compound, symmetry, case, method, remark, result
tetragonal BaIrGe3, I4mm, -, r2SCAN+rVV10, -, DOS within ~0.4 eV of EF 0.372 states/eV per atom
orthorhombic Ba3Sr2Pd, Immm, "In replacing Pd (InPd), 25% In", BEEF-vdW, -, DOS within ~0.4 eV of EF 1.239 states/eV per atom
rhombohedral MnGa, R-3m, -, r2SCAN+rVV10, -, DOS within ~0.4 eV of EF 0.575 states/eV per atom; electron spin polarization in an energy window around EF -34.56 %; maximum atom-resolved spin moment 3.331 μB
HfTa5N6, P-3m1, -, r²SCAN, -, DOS within ~0.4 eV of EF 0.295 states/eV per atom
hexagonal Sc3Pd2In3, P-62m, -, r²SCAN, -, DOS within ~0.4 eV of EF 0.549 states/eV per atom
BaHg2AlGe, C2, -, r²SCAN, -, DOS within ~0.4 eV of EF 0.291 states/eV per atom
Hf8Si, I4/mmm, -, LDA, -, DOS within ~0.4 eV of EF 1.017 states/eV per atom
hexagonal Pt2B, P6_3/mmc, "Hf replacing Pt (HfPt), 2.78% Hf", HSE06, -, DOS within ~0.4 eV of EF 0.362 states/eV per atom
monoclinic NbMo3S7Se, Cm, -, r²SCAN, -, DOS within ~0.4 eV of EF 0.284 states/eV per atom
Sc4ZnS2, Cmcm, "neutral Zn vacancy, 28-atom cell", HSE06, -, DOS within ~0.4 eV of EF 0.486 states/eV per atom
Sc4Hf3TaN8, R-3m, -, r2SCAN+SOC, -, DOS within ~0.4 eV of EF 0.252 states/eV per atom
ZrCoZnIn, F-43m, "neutral In vacancy, 32-atom cell", HSEsol, -, DOS within ~0.4 eV of EF 0.609 states/eV per atom
Bi2Te3-type In2Te3, R-3m, "Re substituting for In, 1 in 14", r2SCAN+rVV10, -, DOS within ~0.4 eV of EF 0.314 states/eV per atom
NbV5MoMn, Amm2, -, PBEsol, -, DOS within ~0.4 eV of EF 1.077 states/eV per atom; ΔE_mix vs. Cmmm Nb6MoMn and Cmmm V6MoMn 31.02 meV per atom
hexagonal ZrCr6Ge6, P6/mmm, -, LDA, -, DOS within ~0.4 eV of EF 0.867 states/eV per atom
tetragonal BaPdGa6, P4/mmm, "neutral antisite Ga on the Pd sublattice (GaPd), 32-atom cell", HSE06, -, DOS within ~0.4 eV of EF 0.233 states/eV per atom
triclinic In2B2As3Sb, P1, -, MS2, -, DOS within ~0.4 eV of EF 0.206 states/eV per atom
rhombohedral Ca2PtSi, R3m, "Au replacing Pt (AuPt), 1 in 7", HSE06, -, DOS within ~0.4 eV of EF 0.501 states/eV per atom
MgRuAs, Pnma, "neutral N interstitial, 24-atom cell", r2SCAN-L, -, DOS within ~0.4 eV of EF 0.419 states/eV per atom
tetragonal UCoAs2, P4/nmm, "neutral interstitial N atom (N_i), 32-atom cell", PBEsol, doubtful, DOS within ~0.4 eV of EF 1.537 states/eV per atom; total spin magnetic moment of the cell 14.7 μB
Sr2HfAlO6, Fm-3m, "neutral Hf vacancy, 40-atom cell", r2SCAN-L, -, DOS within ~0.4 eV of EF 0.827 states/eV per atom
LaY5Al4, P4/mmm, "neutral Y vacancy (site 3 of 3), 40-atom cell", r²SCAN, -, DOS within ~0.4 eV of EF 0.686 states/eV per atom
tetragonal Ca2RhPd3Ge4, P-4m2, "Li replacing Pd (LiPd) (5-fold site), 8.33% Li", optB88-vdW, -, DOS within ~0.4 eV of EF 0.466 states/eV per atom
Ba2MgPd4Sb3, P-4m2, "neutral B interstitial, 30-atom cell", optB88-vdW, -, DOS within ~0.4 eV of EF 0.418 states/eV per atom